{"formula": "1T-SiTe2", "case": "-3% uniaxial strain along [11-20]", "xc": "BEEF-vdW", "electronic density of states near the Fermi level (within about 0.2 eV) [states/eV per atom]": 0.443, "avg. Fermi velocity v_F [10⁵ m/s]": 5.343, "strain energy E_s [meV/atom]": 4.066, "stress along the uniaxial loading direction (positive for tension) [GPa]": -1.619}
{"formula": "ordered CuGa0.2Al0.8", "sg": "P4/mmm", "xc": "SOGGA", "remark": "doubtful", "electronic density of states near the Fermi level (within about 0.2 eV) [states/eV per atom]": 0.233}
{"formula": "SrGa4Ge3 (strontium gallium germanide)", "sg": "P4/mmm", "xc": "rev-vdW-DF2", "electronic density of states near the Fermi level (within about 0.2 eV) [states/eV per atom]": 0.461}
{"formula": "intermetallic HfFe5", "sg": "F-43m", "case": "+2% biaxial strain in the (001) plane, other dimensions held", "xc": "PBEsol", "electronic density of states near the Fermi level (within about 0.2 eV) [states/eV per atom]": 0.788, "DOS spin polarization near E_F [%]": -20.75, "maximum site-projected spin moment [μ_B]": 2.826, "MAE (positive for easy axis) [meV/atom]": -0.015, "MAE per unit volume (positive for easy-axis anisotropy) [MJ/m³]": -0.187, "μ_orb of the most magnetic element [μ_B]": 0.049}
{"formula": "NiAs-type ScTe", "sg": "P63/mmc", "case": "-1.6% uniaxial strain along [11-20]", "xc": "r2SCAN", "electronic density of states near the Fermi level (within about 0.2 eV) [states/eV per atom]": 0.768, "avg. Fermi velocity v_F [10⁵ m/s]": 3.089, "strain energy E_s [meV/atom]": 1.281, "stress along the uniaxial loading direction (positive for tension) [GPa]": -1.118}
{"formula": "Ca2MoRuO6", "sg": "C2/m", "xc": "r2SCAN", "remark": "doubtful", "electronic density of states near the Fermi level (within about 0.2 eV) [states/eV per atom]": 0.497}
{"formula": "PtF2", "sg": "P42/mnm", "xc": "PBEsol+SOC", "remark": "doubtful: a missing or small moment may come from starting with too little spin, or none", "electronic density of states near the Fermi level (within about 0.2 eV) [states/eV per atom]": 0.621}
{"formula": "Co3Si (cobalt silicide)", "sg": "P63/mmc", "case": "-1.5% uniaxial strain along [1-100]", "xc": "PBEsol", "electronic density of states near the Fermi level (within about 0.2 eV) [states/eV per atom]": 1.103, "strain energy E_s [meV/atom]": 2.772, "stress along the uniaxial loading direction (positive for tension) [GPa]": -5.958}
{"formula": "Mo2CrTaN4 (molybdenum chromium tantalum nitride)", "sg": "P-3m1", "case": "on the lattice of Mo2CrRuN4", "xc": "HSE06", "electronic density of states near the Fermi level (within about 0.2 eV) [states/eV per atom]": 0.288, "G_H [GPa]": 246.3, "polycrystalline Young's modulus (Hill) [GPa]": 611.1, "single-crystal elastic constant C11 [GPa]": 662.4, "single-crystal elastic constant C12 [GPa]": 242.8, "single-crystal elastic constant C13 [GPa]": 219.3}
{"formula": "intermetallic Sc2Au2Cd3", "sg": "R-3m", "case": "-3.6% biaxial strain in the (0001) plane", "xc": "MS-B86bl", "electronic density of states near the Fermi level (within about 0.2 eV) [states/eV per atom]": 0.463}
{"formula": "RbCu4Bi3", "sg": "P4/mmm", "xc": "MN12-L", "remark": "doubtful", "electronic density of states near the Fermi level (within about 0.2 eV) [states/eV per atom]": 0.285}
{"formula": "Mo2B (molybdenum boride)", "sg": "I4/mcm", "case": "on the lattice of Mn2B", "xc": "LDA", "electronic density of states near the Fermi level (within about 0.2 eV) [states/eV per atom]": 0.452}